First-principles data

| Formula | Symmetry | Theory | Enthalpy of formation [eV/atom] |
|---|---|---|---|
| La2PtGa | P21/m | r²SCAN | -0.93 |
| VTiZrN₃ | P3m1, trigonal | GGA-PBEsol | -1.65 |